According to harmonic transition-state theory on rev-vdW-DF2, the bond-breaking step MoF5* → MoF4* + F* on oxygen-precovered molybdenum (110), 10.7 O nm⁻² (slab area 1.12 × 10⁻¹⁴ cm² per cell) (remark: this method missed its lab check on clean surfaces' barriers; the layer rearranges into a higher form than its reference, and a lower one may exist; an adsorbed state may be short-lived; it may split as it lands; the layer has a lower arrangement that the search missed; the barrier may be too high, as the path starts above the reactants' lowest state; may be too fast, as any rise to the separated fragments isn't counted) has a log10(k_1/s⁻¹), forward step, T = 200 °C of 1.9, a log10(k_1/s⁻¹), forward step, T = 300 °C of 3.8 and a log10(k_1/s⁻¹), forward step, T = 400 °C of 5.1. According to harmonic transition-state theory on rev-vdW-DF2, the reaction AlH3(N(CH3)3)* → AlH3* + N(CH3)3* on Rh(111) precovered with 11.9 Al per nm² (1.01 nm² cell) (remark: this method missed its lab check on clean surfaces' barriers; the barrier may be too high, as the path starts above the reactants' lowest state; the saddle has no imaginary mode on a rigid slab; the surface itself rearranges; the layer rearranges into a higher form than its reference, and a lower one may exist; the search may have missed a lower arrangement of the layer; the saddle is mainly another motion than the bond's breaking; may be too fast, as any rise to the separated fragments isn't counted; further bonds break past the saddle) has a log10(k_1/s⁻¹), forward step, T = 200 °C of 6.4, a log10(k_1/s⁻¹), forward step, T = 300 °C of 7.4, a log10(k_1/s⁻¹), forward step, T = 400 °C of 8.1 and a log10 of the reaction probability per incident gas molecule at 300 °C of 0.0. According to harmonic transition-state theory on r²SCAN+rVV10//rev-vdW-DF2, the reaction CH3OH* → CH3* + OH* on Ru(10-15) precovered with 0.6 cymene per nm² (1.69 nm² cell, cymene: p-cymene) (remark: the same calculation in rev-vdW-DF2 missed its lab check on clean surfaces' barriers; the search may have missed a lower arrangement of the layer) has a log10(k_1/s⁻¹), forward step, T = 200 °C of -2.9, a log10(k_1/s⁻¹), forward step, T = 300 °C of 0.0, a log10(k_1/s⁻¹), forward step, T = 400 °C of 2.1, a base-10 logarithm of the per-site reverse rate constant in s⁻¹ at 300 °C and unit coverages of -14.4 and a log10 γ (reaction probability per gas-phase collision with the surface, no blocking by the layer, 300 °C) of -7.3. At the harmonic transition-state theory on rev-vdW-DF2 level, the elementary step HCO* + * → CO* + H* on Ir(100) (remark: this method missed its lab check on barriers; the saddle is mainly another motion than the bond's breaking) shows a log10(k_1/s⁻¹), forward step, T = 200 °C of 7.1, a log10(k_1/s⁻¹), forward step, T = 300 °C of 8.4, a log10(k_1/s⁻¹), forward step, T = 400 °C of 9.3 and a base-10 logarithm of the per-site reverse rate constant in s⁻¹ at 300 °C and unit coverages of -1.7. According to harmonic transition-state theory on RPBE//rev-vdW-DF2, the reaction Ru(CO)5* → Ru(CO)4* + CO* on Al-terminated RuAl(100) precovered with 6.2 CH3 per nm² (1.61 nm² cell) (remark: may be too fast, as any rise to the separated fragments isn't counted; the reactant is unbound in this method, so this means little) has a log10(k_1/s⁻¹), forward step, T = 200 °C of 0.3, a log10(k_1/s⁻¹), forward step, T = 300 °C of 2.5 and a log10(k_1/s⁻¹), forward step, T = 400 °C of 4.1.